r²SCAN+rVV10 run on bare (111) face of copper, (1-ethyl-1,4-cyclohexadiene)(ethylbenzene)ruthenium adsorbed on a full inhibitor layer of acetylacetone (enol) (bound by Hacac → C5H7O2* + ½ H2; 2.7 per nm²), 1.48 nm² cell finished: shortest distance from the molecule's H to an inhibitor's C = 2.56 Å, height of the precursor's Ru above the undisturbed layer's top heavy atom = 3.7 Å, net Bader charge of the adsorbed molecule = -0.01 e
r²SCAN+rVV10 run on amorphous HfO2 surface bearing 6.7 OH groups per nm², tetrakis(ethylmethylamido)hafnium adsorbed on a full inhibitor layer of acetic acid (bound by AcOH + OH* → C2H3O2* + H2O; 6.7 per nm²), 1.19 nm² cell (remark: one patch of a glass that a learned potential made) finished: shortest distance from the molecule's H to an inhibitor's C = 2.52 Å, height of the precursor's Hf above the undisturbed layer's top heavy atom = 2.5 Å, net Bader charge of the adsorbed molecule = 0.02 e
r²SCAN+rVV10 run on hydroxylated wurtzite ZnO(0001), with 5.6 bridging OH per nm², bis(ethylcyclopentadienyl)ruthenium adsorbed on a full inhibitor layer of aniline (bound by aniline + OH* → C6H6N* + H2O; 4.9 per nm²), less one molecule per cell,, 1.44 nm² cell (remark: the polar slab has an unscreened field) finished: shortest distance from the molecule's H to an inhibitor's C = 2.55 Å, height of the precursor's Ru above the undisturbed layer's top heavy atom = 2.0 Å, net Bader charge of the adsorbed molecule = -0.01 e
r²SCAN+rVV10 run on bare TiN(100) surface, (cyclopentadienyl)tris(dimethylamido)zirconium adsorbed on a full inhibitor layer of aniline (bound by aniline → C6H6N* + ½ H2; 4.5 per nm²), 1.78 nm² cell (remark: its electronic state is in doubt) finished: shortest distance from the molecule's H to an inhibitor's C = 2.67 Å, height of the precursor's Zr above the undisturbed layer's top heavy atom = 4.0 Å, net Bader charge of the adsorbed molecule = 0.00 e